{"compound": "Si3N4 on the polar faces of Al0.25Ga0.75N", "system": "Si atom (bonded to 4 N at 1.67 to 1.90 Å; 3.3 Å from the defect's centre; 0.4 Å into the amorphous Si3N4 from the interface at the N face (000-1) of Al0.25Ga0.75N) at an N vacancy (charge +1; 1.4 Å into the amorphous Si3N4 from the interface at the N face (000-1) of Al0.25Ga0.75N) in a stack", "method": "r²SCAN ΔSCF on HSE06 geometries", "remark": "atoms' shifts narrowly missed their lab check; one small model of the interface; atoms move off their sites; the frozen core made Si's shifts 12% too large in test molecules", "core-level Si 2p binding-energy shift (relative to the same atom without the defect) [eV]": 0.10}
{"compound": "cubic ruthenium aluminide", "space_group": "#221", "system": "shear displacement of 1/2[11̄1] across the (110) slip plane, 2% biaxial compressive strain in the plane", "method": "PBEsol on r²SCAN geometries", "remark": "not checked against measurements", "unstable stacking fault energy (also relaxed sideways) [mJ/m²]": 1000}
{"compound": "[Ga(HO₂)(H₂O)₅]²⁺ dissolved in water", "system": "octahedral, singlet, ligand bound by 1 O, protonated at O; ligand, in any protonation state: peroxide", "method": "B3LYP-D4/C-PCM with no outer waters", "bond length from Ga to the ligand's O [Å]": 1.905, "shortest bond length from Ga to water [Å]": 2.016, "longest bond length from Ga to water [Å]": 2.053}
{"compound": "gaseous V(SH)4⁺", "system": "singlet, cation of: tetrakis(sulfanyl)vanadium", "method": "ωB97X-D3(BJ)", "shortest V-S distance (center to ligand) [Å]": 2.123, "longest V-S distance (center to ligand) [Å]": 2.152, "smallest S-V-S angle [degrees]": 104, "largest S-V-S angle [degrees]": 118}